Calculated properties

[harmonic transition-state theory on RPBE//rev-vdW-DF2] elementary step Ta(CH₃O)₄(NH₂)* → Ta(CH₃O)₄(NH)* + H* on the N-terminated (101̄1) surface of ε-phase TaN (remark: a bond is so stretched that an adsorbate may be little more than its pieces): log10 k_f(200 °C) in s⁻¹ = 6.8, log10 k_f(300 °C) in s⁻¹ = 8.0, log10 k_f(400 °C) in s⁻¹ = 8.9
[PBE0-D3(BJ)//ωB97X-D3(BJ)] gas-phase ligand-exchange intermediate (reactants WH₃F₃ + AlH₃, products WH₄F₂ + AlH₂F), 2S+1 = 1, both reactant-side and product-side bonds present (remark: not checked against measurements): ΔH(298 K) relative to separated reactants = -168.5 kJ/mol
[LAK on r²SCAN geometries] non-crystalline In–Ga–Zn oxide with [In]:[Ga]:[Zn] = 3:1:1, H atom (neighbours In at 2.02 Å (which has 4 O), In at 2.04 Å (4 O), In at 2.33 Å (5 O); nearest O at 2.53 and 2.58 Å) at an O vacancy holding one H (charge +1; as H on metal; the missing O was bonded to 4 In; nearest metals In at 2.1 Å, In at 2.3 Å, In at 2.3 Å, In at 2.5 Å and In at 3.1 Å) (remark: such values missed their lab check, which had only other elements; a learned potential made the glass): NQCC C_Q for ²H = -0.024 MHz, quadrupolar asymmetry = 0.83
[HSE06 on r²SCAN geometries] InAlP₂ (P-4m2) with a substitutional Mg concentration of 6.8×10²⁰/cm³ (6.25% of In lattice sites), periodically doped ordered alloy, neutral impurities, r2SCAN cell parameters from before doping, excluding SOC (remark: this method missed its lab check): plasma effective mass of holes (undoped host, rigid bands, same carrier density) = 0.637 m0, bare plasma energy for the same number of holes in the rigid bands of the undoped host = 1.21 eV
[r²SCAN+rVV10] (Li, Sc)-codoped ZnO in the rocksalt structure (16.7% and 16.7% of cation sites, respectively), relaxed lattice parameters and positions (zero stress), one Zn₃₂Li₈Sc₈O₄₈ SQS, no configurational averaging: effective coordination number of zinc = 5.9, average length of bonds to Zn = 2.125 Å, effective coordination number of scandium = 5.9, average length of bonds to Sc = 2.102 Å, effective coordination number of lithium = 5.8, average length of bonds to Li = 2.161 Å
[PBEsol on rescaled r²SCAN geometries] Ti (P6₃/mmc), isolated [0001] nanowire with a diameter of 0.58 nm, made, 7-atom repeat unit (remark: not checked against measurements; partly reconstructed from the ideal cut): formation energy per atom relative to the parent bulk crystal at 0 K = 1.737 eV/atom, (E − E_bulk)/A at 0 K (A the nominal surface area) = 2.37 J m⁻²
[r²SCAN+rVV10 on rev-vdW-DF2 geometries] bare RuAl(110), ordered monolayer of the thiol C6H5F9S (R-SH → RS* + ½ H2, R = 1H,1H,2H,2H-perfluorohexyl), 2.28 molecules per nm², 2 per cell (remark: this kind of calculation missed its lab check; r2SCAN+rVV10's magnetism here may be an artefact; such changes were mostly too negative): change in work function after coating (Δφ) = -0.06 eV
[RPBE//rev-vdW-DF2] reaction CHNH* → CH* + NH* on Al/Cu-terminated η2-CuAl(001) (axes b < c < a) (remark: not checked against measurements): ΔE of reaction with adsorbates at infinite separation = 0.22 eV
[HSE06 on r²SCAN geometries] non-crystalline In–Ga–Zn oxide with [In]:[Ga]:[Zn] = 5:1:3, O atom (bonded to 1 In and 3 Zn; 3.78 Å from the defect) at an O vacancy holding one H (charge -1; as H on metal; the missing O was bonded to 1 In, 1 Ga and 1 Zn; nearest metals Zn at 1.5 Å, In at 2.1 Å, Ga at 2.5 Å, Zn at 3.3 Å and Zn at 3.4 Å) (remark: such values missed their lab check; a learned potential made the glass; it may ionize in a larger cell; metals trap two of the electrons, and in HSE06 such forms are almost never as stable as charge +1; the sign means little, as η is near 1): ¹⁷O quadrupolar coupling constant C_Q = -1.53 MHz
[RPBE-D3//r²SCAN+rVV10] Hf(NEtMe)4 adsorbed on bare Si0.5Ge0.5(100), with buckled dimers (p(2×2)), coverage 0.41 per nm², intact (remark: the same calculation in r2SCAN+rVV10 missed its lab check; one random arrangement of the alloy): adsorption energy, defined as E(adsorbate/surface) − E(surface) − E(free adsorbate) = -2.84 eV
[PBEsol ΔSCF on r²SCAN+rVV10 geometries] hydroxylated (0001) slab of hexagonal La₂O₃ (OH coverage: 10.0 nm⁻²), Cl atom (in AlCl2; bonded to Al; accepting an H bond from O; one of 2 alike) of the adsorbed product of the step O-H* + AlCl3 → O-AlCl2* + HCl, 0.83 nm⁻² coverage (remark: not checked against measurements; one of several forms of this termination; the surface is metastable, as it has a lower form; the product may have lower forms; a little less sure, as it converged slowly): ΔBE(Cl 2p3/2) vs. Cl bonded to Al in AlCl₃(g) = -3.43 eV
[HSE06 on r²SCAN geometries] amorphous In-Ga oxide (In:Ga = 3:1), O atom (bonded to 4 In; 2.47 Å from the defect) at an O vacancy with one H 2.3 Å away (charge -1; as H on metal; the missing O was bonded to 3 In; the metals nearest to the vacant site are In at 1.3 Å, In at 2.0 Å, In at 2.5 Å, In at 3.7 Å and In at 3.8 Å) (remark: such values missed their lab check; a learned potential made the glass; the structure isn't a minimum in HSE06; it may ionize in a larger cell; metals trap two of the electrons, and in HSE06 such forms are almost never as stable as charge +1): ¹⁷O quadrupolar coupling constant C_Q = 2.66 MHz
[HSE06 hybrid DFT] galena (PbS) (Fm3̄m), Pb-site Ta (Ta_Pb), using elemental reference phases for the atomic chemical potentials (remark: a hybrid suits this metal reservoir poorly; not checked against measurements): formation energy with the Fermi level at midgap = -1.08 eV, stable charge state q at midgap E_F = 3 e, defect formation energy of the +3 charge state for E_F at the valence band edge = -2.28 eV
[DFT (PBEsol)] CoSi₂ (Fm3̄m), F substituting for Si in an off-center position (remark: not checked against measurements): defect formation energy relative to the lowest-energy F site at the Co-rich limit where a native defect becomes spontaneous = 1.12 eV
[ωB97M-V/C-PCM//B3LYP-D4 with no outer waters] the aqueous equilibrium [Sb(C2H4NO2)(OH)2(H2O)] + C2H5NO2 ⇌ [Sb(C2H4NO2)2(OH)(H2O)] + H2O, ligand, in any protonation state: glycinate (remark: not checked against measurements, and ωB97M-V/SMD's mean absolute error on binding constants is 9.3 log units): common logarithm of the reaction equilibrium constant at 25 °C = 0.5
[LAK on r²SCAN geometries] 3C-SiC (F-43m) with Zn on 1.56% of the Si sites (7.6×10²⁰ cm⁻³), periodic array of neutral dopants, at the undoped r2SCAN lattice, no spin-orbit coupling (remark: not checked against measurements; the valence band edge is ill-defined): calculated average majority-spin in-gap impurity band energy relative to the VBM = 0.10 eV, calculated onset of the in-gap majority-spin impurity band (VBM set to zero) = 0.03 eV, calculated upper limit of the majority-spin band of impurity gap states above the valence-band maximum (VBM) = 0.17 eV, in-gap impurity band filling (majority spin) = 100 %, fraction of the majority-spin in-gap impurity band localized on Zn = 10 %, proportion of the impurity-induced majority-spin gap states on the zinc atom's nearest neighbours = 28 %
[HSE06-D3(BJ)//r²SCAN+rVV10] bare monoclinic ZrO2(-111), reaction SiCl3* → SiCl2* + Cl* (further dissociation; following Si2Cl6 → SiCl3* + SiCl3*; the grafted Si is bonded to one O of the surface; SiCl3 = trichlorosilyl), 1.33 nm² cell (remark: not checked against measurements; the saddle covers only part of the step): activation energy barrier (E_a) = 0.74 eV, energy barrier of the reverse step = 0.99 eV
[PBE0-D3(BJ)/SMD//B3LYP-D4] acid hydrolysis of the Ge-Ge bond of Ge(OH)₃-GeH₃ with H₃O⁺ in aqueous solution (germanium cluster model), extra explicit waters: 3, etchant: 1 M, mechanism: associative (remark: this method missed its lab check; in ωB97M-V/SMD it lies below a neighboring minimum, so is no barrier from that side; probably too high, as the hydronium must stay beside the bond): TS3 Gibbs energy vs. free reactants (2 H transfers, 25 °C) = 177.4 kJ/mol
[r²SCAN+rVV10] AlN(0001) covered with H, reaction B(C2H5)3(g) + H* → B(C2H5)2* + C2H6(g) (exchange with a surface group; the molecule's C atom bonds to the surface group's H atom, and the rest of the molecule stays on the surface) at a surface Al atom, θ(H) = 3/4 of atop sites, 1.00 nm² surface cell: saddle-point distance R(C···H) of the bond formed in the reaction = 1.40 Å, TS bond length of the scissile B-C bond = 1.96 Å, TS bond length of the scissile Al-H bond = 2.37 Å, lower bound for the imaginary frequency ν‡ at the saddle point = 821 cm-1
[r2SCAN meta-GGA] amorphous In-Ga-Zn oxide (In:Ga:Zn = 1:1:2), 90 O atoms, defect-free, quenched sample 7 (remark: not checked against measurements; a learned potential made the glass): average initial-state chemical shift in O 1s binding energy for the 5 atoms coordinated to 2 Ga and 1 Zn, with respect to the mean over all oxygen atoms = 0.24 eV, average initial-state chemical shift in O 1s binding energy for the 7 atoms coordinated to 1 Ga and 2 Zn, with respect to the mean over all oxygen atoms = -0.17 eV, average initial-state chemical shift in O 1s binding energy for the 8 atoms coordinated to 1 Ga and 3 Zn, with respect to the mean over all oxygen atoms = 0.20 eV, average initial-state chemical shift in O 1s binding energy for the 4 atoms coordinated to 2 In and 1 Ga, with respect to the mean over all oxygen atoms = 0.01 eV, mean deviation of the initial-state 1s binding energy from the all-oxygen average for the 5 oxygen atoms bonded to 2 In, 1 Ga and 1 Zn = 0.12 eV, average initial-state chemical shift in O 1s binding energy for the 9 atoms coordinated to 2 In and 2 Zn, with respect to the mean over all oxygen atoms = -0.07 eV
[PBE0-D3(BJ)/SMD//B3LYP-D4] the aqueous cleavage of the Ge-Ge bond of GeH(GeH3)2-GeH3 (a cluster model of germanium) by HF with H3O⁺, 3 further explicit waters, etchant at 1 mol/L, its parts already together, dissociative path (remark: this method missed its lab check; the change with temperature is unreliable; ωB97M-V's barriers for Ge and SiGe are far above those from measured etch rates): log10(k_Eyring/s⁻¹) per bond at 80 °C with 1 mol/L pre-associated etchant = -13.7
[r2SCAN meta-GGA] Al (Fm-3m), Br trapped at a vacancy, Br next to 12 Al (remark: rough, from a coarse k-mesh): relaxation volume = 9.6 Å³
[rev-vdW-DF2] bare (0001) surface of α-Al₂O₃, band of the antisymmetric Al-O stretch of O bonded to three Al and Hf (mixed with the symmetric Hf-O stretch of O bonded to three Al and Hf; Al-O stretch of O bonded to three Al and Hf; the higher in wavenumber of 2 such; one mode per cell) at the reacting site before the step HfCl3* → HfCl2* + Cl* (earlier: HfCl4 dissociates at its bond to Cl), lateral cell size 1.4 nm² (remark: not checked against measurements; other bonds also changed, which the equation doesn't show): out-of-plane IR intensity per cell = 39 km/mol
[HSE06 on r²SCAN geometries] amorphous Ga-Zn-O with Ga:Zn = 1:1, Ga atom (bonded to 4 O; 3.42 Å from the defect) at interstitial H (charge +1; as a hydroxyl; nearest metals Ga at 2.4 Å, Zn at 2.4 Å, Ga at 2.7 Å, Ga at 2.7 Å and Zn at 2.9 Å) (remark: such values missed their lab check; a learned potential made the glass; includes a lasting rearrangement of the glass): ⁷¹Ga NMR quadrupolar coupling parameter C_Q = 23.5 MHz
[harmonic transition-state theory on RPBE//rev-vdW-DF2] the reaction SiH2I2* → SiHI2* + H* on Ru/Si-terminated CsCl-type RuSi(110) precovered with 2.1 tmm per nm², 0.97 nm² cell, tmm: trimethylenemethane (remark: the surface itself rearranges; the layer rearranges into a higher form than its reference, and a lower one may exist; the barrier may be too low, as DFT didn't follow the whole path): log10 of the reverse rate coefficient in s⁻¹ per surface site at 300 °C, for unit coverages of the reacting species = 2.1, log10(reaction probability per collision from the gas) at 300 °C, site blocking by the layer ignored = -7.1
[LAK on r²SCAN geometries] InAlP₂ (space group P-4m2) with 12.5% of the Al atoms replaced by Si (1.4×10²¹ cm⁻³), periodically doped ordered alloy, neutral impurities, r2SCAN cell parameters from before doping, excluding SOC (remark: not checked against measurements; the Fermi level is uncertain; the sampled k-points may miss some valleys): Fermi level relative to the conduction band minimum = 0.268 eV
[HSE06 + one-dimensional multiphonon theory] bixbyite In₂O₃ (Ia3̄), O-site Te (Te_O), spin-polarized, total moment 0 μB at charge state +2 and 1 μB at charge state +1 (remark: one charge is never the lowest (negative U); from an extrapolated curve; other routes probably dominate; such values missed their lab check badly, and real capture can be far faster): electron-capture cross section of the +2 charge state at 300 K, direct multiphonon process = 1.6e-17 cm², electron-capture cross section of the +2 charge state at 150 K, direct multiphonon process = 9.8e-19 cm², electron-capture cross section of the +2 charge state at 450 K, direct multiphonon process = 4.5e-17 cm², electron trapping coefficient at 300 K via direct multiphonon emission, trap charge state +2 prior to capture = 3.9e-10 cm³/s, activation energy of the electron capture cross-section near 300 K, charge state +2 = 0.08 eV
[r²SCAN+rVV10] uncovered (110) face of tantalum, C atom (bonded to 2 O and C, and to Ta of the surface) of intact adsorbed acetic acid, 0.81 nm⁻² coverage (remark: at best metastable, as a reacted form is lower): minimum C–O bond length = 1.43 Å, longest C-O bond distance = 1.48 Å, internuclear distance of the carbon-carbon bond = 1.50 Å, r(C_ads–Ta_surf) = 2.24 Å, height h above the top non-H atom of the adsorbate-free slab = 1.9 Å
[HSE06 hybrid DFT] Si3N4 on the polar faces of GaN, Ga atom (bonded to 3 N at 1.86 to 1.87 Å; 2.4 Å from the defect's centre; 4.1 Å into the GaN from the interface at the N face (000-1) of GaN) at an N vacancy (charge +3; 3.3 Å into the GaN from the interface at the N face (000-1) of GaN) in a stack (remark: one small model of the interface): ground-state intrinsic atomic orbital charge q_IAO of Ga = 0.89 e
[rev-vdW-DF2] surface reaction TiCl₄* → TiCl₃* + Cl* on the silicon-terminated (111) face of C54-phase TiSi₂ at an initial N(CH₃)₂ coverage of 3.7 per nm², simulation cell of 1.36 nm² in the surface plane (remark: the surface itself rearranges; the layer rearranges into a higher form than its reference, and a lower one may exist): Ti-Cl bond length in the transition state (breaking bond) = 3.52 Å, imaginary frequency of the transition state (magnitude, rigid slab) = 43 cm-1, transition-state net Bader charge of the adsorbate = -0.89 e, ZPE correction to E_a,fwd = 0.00 eV
[DFT-LDA] wurtzite-type AlN with magnesium substituted on 16.7% and silicon on 16.7% of the cation sites, biaxially strained (-3%) (0001) film, single Al₃₂Mg₈Si₈N₄₈ SQS, coherent polarization reversal through the layered hexagonal phase (remark: the same calculation in r2SCAN+rVV10 missed its lab check; real films switch at far lower fields): ideal coercive field from the steepest point of the switching energy profile, forward = 51.3 MV/cm, backward intrinsic coercive field (maximum-slope estimate from the switching path) = 52.5 MV/cm
[r2SCAN meta-GGA] zircon (ZrSiO₄), N–P defect pair (N_O–P_Si), charge 0, Cs symmetry, atom: the defect's N, with 1 P, 2 Zr and 2 O as neighbours: highest single-atom vibrational wavenumber with all other atoms frozen = 1047 cm-1, middle principal Einstein frequency of the atom with the rest of the lattice held fixed = 556 cm-1, single-atom vibrational frequency in the softest direction with all other atoms frozen = 373 cm-1